Computed values

## wurtzite CdSe (space group P63mc, #186), interstitial silicon atom
DD-RSH-CAM results
remark: the guest may have taken a host atom's site
nearest-neighbour Si–Se distance, charge state +4: 2.27 Å